## the gas-phase reaction Rh(acnac)3 + NH3 → Rh(NH2)(acnac)2 + Hacnac, acnac: 4-methylamino-3-penten-2-onato
transition-state theory on ωB97M-V//PBE0-D3(BJ) results
remark: not checked against measurements; the saddle lies below the separated products; the barrier from the reactants' complex may be much higher
decadic logarithm of the rate per molecule (s⁻¹) at T = 200 °C with 100 Pa of the co-reactant: -6.0
decadic logarithm of the rate per molecule (s⁻¹) at T = 300 °C with 100 Pa of the co-reactant: -3.1
decadic logarithm of the rate per molecule (s⁻¹) at T = 400 °C with 100 Pa of the co-reactant: -2.1

## gas-phase reaction Si(nPr)(OMe)3 + NH3 → Si(nPr)(NH2)(OMe)2 + MeOH
transition-state theory on CCSD(T)//PBE0-D3(BJ) results
remark: not checked against measurements; the barrier from the reactants' complex may be much higher
decadic logarithm of the rate per molecule (s⁻¹) at T = 200 °C with 100 Pa of the co-reactant: -12.9
decadic logarithm of the rate per molecule (s⁻¹) at T = 300 °C with 100 Pa of the co-reactant: -10.3
decadic logarithm of the rate per molecule (s⁻¹) at T = 400 °C with 100 Pa of the co-reactant: -8.5

## gas-phase reaction ReF6 + H2O → ReF5(OH) + HF
transition-state theory on ωB97M-V//PBE0-D3(BJ) results
remark: not checked against measurements; spin-orbit coupling is treated only roughly; the barrier from the reactants' complex may be much higher
decadic logarithm of the rate per molecule (s⁻¹) at T = 200 °C with 100 Pa of the co-reactant: -4.6
decadic logarithm of the rate per molecule (s⁻¹) at T = 300 °C with 100 Pa of the co-reactant: -3.4
decadic logarithm of the rate per molecule (s⁻¹) at T = 400 °C with 100 Pa of the co-reactant: -2.5

## gas-phase reaction AsCl3 + NH3 → AsCl2(NH2) + HCl
transition-state theory on r²SCAN-D4//PBE0-D3(BJ) results
remark: not checked against measurements; the saddle lies below the separated products; the barrier from the reactants' complex may be much higher
decadic logarithm of the rate per molecule (s⁻¹) at T = 200 °C with 100 Pa of the co-reactant: 0.3
decadic logarithm of the rate per molecule (s⁻¹) at T = 300 °C with 100 Pa of the co-reactant: 0.7
decadic logarithm of the rate per molecule (s⁻¹) at T = 400 °C with 100 Pa of the co-reactant: 1.1